r2SCAN gives CaNi2In2 [No. 139] a N(E) within ~0.2 eV of E_F of 0.613 states/eV per atom. PBEsol gives Ni4Al [No. 87] a N(E) within ~0.2 eV of E_F of 1.369 states/eV per atom, a modulus of rigidity (Hill average) of 84.40 GPa, a Young's modulus (Voigt–Reuss–Hill average) of 223.1 GPa, a C11 of 303.9 GPa, a C12 of 150.0 GPa and a C13 of 173.0 GPa. r2SCAN predicts that Sc3RuRh2Ga3 [No. 189] has a N(E) within ~0.2 eV of E_F of 0.714 states/eV per atom. SCAN+rVV10 gives a (110)-oriented Hf2TaIr surface [No. 123] (9.2 Å film) a N(E) within ~0.2 eV of E_F of 0.793 states/eV per atom. mBEEF gives a (100)-oriented slab of PdZrSb2 (about 8 Å thick (on the ordered crystal's own axes), with Sn for the outermost Sb) a N(E) within ~0.2 eV of E_F of 0.656 states/eV per atom. r2SCAN predicts that the (111) surface of Ti2Rh6B [Fm-3m] (18.0 Å film) has a N(E) within ~0.2 eV of E_F of 0.729 states/eV per atom. r²SCAN+SOC predicts that a (11-20)-oriented Sc4GaGeC2 surface [No. 187] (6.5 Å film) (remark: doubtful) has a N(E) within ~0.2 eV of E_F of 0.372 states/eV per atom. HSE06 gives a (10-10)-oriented Ni2AuIn surface [No. 183] (10.2 Å film) a N(E) within ~0.2 eV of E_F of 0.349 states/eV per atom.